DFT results

Q: What does AM05 give for Ag2RbFrTe2 (space group P-3m1)?
A: The elastic constant C13 is 8.75 GPa, the elastic constant C33 is 28.60 GPa, the elastic constant C44 is 10.13 GPa, the Poisson's ratio (Hill average) is 0.257, the longitudinal speed of sound in a polycrystal is 2.682 km/s and the transverse speed of sound in a polycrystal is 1.533 km/s.

Q: What does r2SCAN meta-GGA give for Co4Fe3Ge2 (space group P-3m1)?
A: The elastic constant C13 is 95.09 GPa, the elastic constant C33 is 375.8 GPa, the elastic constant C44 is 80.42 GPa, the largest spin moment on one atom is 3.077 μB, the Poisson's ratio (Hill average) is 0.284 and the longitudinal speed of sound in a polycrystal is 6.021 km/s.

Task: estimate the DFT (PBEsol) result for Zr3Mg (space group P-6m2).
Answer: elastic constant C13 50.15 GPa, elastic constant C33 151.6 GPa, elastic constant C44 18.37 GPa, Drude plasma energy (mean over directions) 3.721 eV, Drude plasma energy (in the basal plane) 4.000 eV and Drude plasma energy (along c) 3.090 eV

Q: What does DFT (PBEsol) give for AlInBeSe4 (space group I-4)?
A: The elastic constant C13 is 32.16 GPa, the elastic constant C33 is 62.93 GPa, the elastic constant C44 is 35.46 GPa, the Poisson's ratio (Hill average) is 0.247, the longitudinal speed of sound in a polycrystal is 4.048 km/s and the transverse speed of sound in a polycrystal is 2.345 km/s.